Calculated properties

## B2NP in Cmm2, No. 35, at a pressure of 6 GPa
GFN1-xTB (tight binding) results
min. optical phonon freq. at Γ (imag. as negative): -181.0 1/cm